{"formula": "RuPoBr6", "sg": "#163", "xc": "r²SCAN+rVV10", "mean atomic volume [Å³ per atom]": 30}
{"formula": "Al15Fe32V16Si", "sg": "#229", "xc": "r2SCAN", "bulk modulus K [GPa]": 242}
{"formula": "Mn2Ti3C", "sg": "#155", "case": "double counting: fixed, bands: r2scan, kelvin: 600", "xc": "r²SCAN+DMFT at 600 K with a fixed double counting, paramagnetic", "DMFT bandgap Eg in the PM phase [eV]": 0.0, "effective mass enhancement from dynamical mean-field theory": 1.50, "DMFT Sommerfeld coefficient per mole of formula units [mJ/(mol K²)]": 20.5, "long-lived local magnetic moment (DMFT) [μ_B]": 0.85, "instantaneous local moment from dynamical mean-field theory [μ_B]": 2.35}
{"formula": "Fe6Mn4O15", "sg": "#15", "xc": "HSE06", "ΔHf [eV atom⁻¹]": -1.8}
{"formula": "Mo2PN4", "sg": "#166", "xc": "r²SCAN+rVV10", "mean atomic volume [Å³ per atom]": 10}
{"formula": "αII-vanadyl phosphate", "case": "(001)-oriented surface", "xc": "r²SCAN+rVV10", "γ_surf [J m-2]": 0.2}
{"formula": "Bi12Rh3Fe", "sg": "#148", "xc": "r²SCAN+rVV10", "calculated band gap Eg [eV]": 0.0}
{"formula": "tricobalt tetraselenide (Co3Se4)", "sg": "#15", "case": "double counting: fixed, bands: r2scan, kelvin: 600", "xc": "r²SCAN+DMFT at 600 K with a fixed double counting, paramagnetic", "DMFT bandgap Eg in the PM phase [eV]": 0.0, "maximum persistent local moment μ_loc (one Cartesian component, paramagnetic DMFT) [μ_B]": 0.88, "highest DMFT-calculated instantaneous local moment along the quantization axis [μ_B]": 1.55}
{"formula": "WZr", "sg": "#166", "xc": "r2SCAN", "maximum local moment m_max [μ_B]": 0.37, "volume magnetization μ0M [T]": 0.00, "Fermi-level spin polarization magnitude [%]": 8}
{"formula": "Ca3O2", "sg": "#70", "xc": "r2SCAN", "net magnetization [μB per atom]": 0.0}
{"formula": "Zr6FeAl2", "sg": "P-62m", "xc": "r2SCAN", "ρ_calc [g/cm^3]": 5.98, "formation energy with respect to competing phases [meV atom⁻¹]": 40, "cohesive energy of the solid [eV atom⁻¹]": 5.37, "DOS at the Fermi level [per eV per atom]": 0.97}
{"formula": "Al2GaZn4Mn4Mo2B2", "sg": "#65", "xc": "r2SCAN", "net magnetization [μB per atom]": 0.0}